Calculated properties

formula; symmetry; case; functional; remark; result
MgZnO2; Pmma, #51; -2% biaxial strain in the (100) plane; MACE-MPA-0+D3(BJ) (machine-learned potential); -; average volume per atom 11.1 Å³/atom
SnSb2Te4; I-4m2, #119; -3% uniaxial strain along [001], other dimensions held; PBEsol; -; "strain energy 9.222 meV per atom; uniaxial tensile stress (negative in compression) -3.151 GPa"
LaNbO4; P2/c; on the lattice of YNbO4; PBE; -; "mean nearest-neighbour (NN) spacing 1.966 Å; average La-site bond length (8 nearest neighbors) 2.405 Å"
Rb6BiAs; P4/mmm, #123; at 4.5 GPa; PBEsol; doubtful; hole effective mass (harmonic mean over directions) 0.798 m_0